First-principles data

CaC3Cl2 (space group No. 164) was studied in r²SCAN+rVV10, where its shear modulus equals 30 GPa and its Young's modulus equals 76 GPa.
GdHfF7 (space group P21) was studied in r²SCAN, where its volume equals 15.8 Å³ per atom.
Within r²SCAN, KCN (space group No. 44) is found to have a volume of 22.6 Å³ per atom.
W2Ru5SnB2 (space group No. 127) was studied in PBE, where its shear modulus equals 146 GPa and its Young's modulus equals 373 GPa.
Within r²SCAN, CaNi5Si3 (space group No. 63) is found to have a volume of 13.6 Å³ per atom.
Within r²SCAN+rVV10, YTaBr8 (space group No. 82) is found to have a density of 5.52 g/cm³ and a cohesive energy of 3.78 eV/atom.
Hg3ReO6 (space group No. 2) was studied in r²SCAN+rVV10, where its density equals 8.36 g/cm³ and its cohesive energy equals 3.75 eV/atom.
Mg(CN)2 (space group P-3m1) was studied in r²SCAN, where its formation energy equals 0.12 eV per atom.
Within PET-MAD, harmonic (on a structure that the potential relaxed and DFT didn't), Ca5Si2N6 (space group No. 8) is found to have a lowest optical phonon at Γ (negative if imaginary) by a learned potential of 106 cm⁻¹, a highest phonon at Γ without the LO shift by a learned potential of 814 cm⁻¹, a lowest phonon among the waves that double the cell (negative if imaginary) by a learned potential of 69 cm⁻¹, a most imaginary phonon (negative, or 0 if there is none) by a learned potential of 0 cm⁻¹, a top of the phonon spectrum by a learned potential of 865 cm⁻¹ and a mean phonon frequency by a learned potential of 389 cm⁻¹.
NaSbS2 (space group Pnma) was studied in PBE, where its formation energy equals -0.66 eV per atom.
Within r²SCAN+U+rVV10, Sr2CrMoO6 (space group No. 87) is found to have a net magnetic moment of 0.00 μB per atom.
Within r²SCAN, ScCoNiAl (space group F-43m) (remark: the magnetic order is undecided) is found to have a largest atomic moment of 1.33 μB, a magnetisation of 0.00 T, a size of the spin polarisation at Fermi level of 0.0 % and a lead of parallel spins over the best other order of -4 meV per magnetic atom.